First-principles data

With r²SCAN on HSE06 geometries, we obtain for a molybdenum dopant on a gallium site in monoclinic Ga$_2$O$_3$ (charge state 0, total spin 3/2, Ga site with CN = 6 (avg. Ga–O 2.00 Å), point group ≈ Cs) a net spin on all the Ga atoms of 0.08 electrons, a net spin on all the Mo atoms of 2.42 electrons and a net spin on all the O atoms of 0.51 electrons.